Simulation summary

According to PBEsol ΔSCF on r2SCAN+rVV10 geometries, a C atom (in a molecule with no bond to the surface; bonded to 3 H and C; one of 2 alike) of intact adsorbed Ru(EtCp)2 on amorphous Si₃N₄ with areal densities of 4.3 × 10¹⁴ NH₂/cm² and 4.3 × 10¹⁴ NH/cm² (coverage 0.86 per nm²) (remark: not checked against measurements; one small patch, and a learned potential made the glass; the surface is metastable, as it has a lower form) has a core-level C 1s binding-energy shift (relative to C bonded to 3 H and C in gaseous Ru(EtCp)2) of -1.17 eV.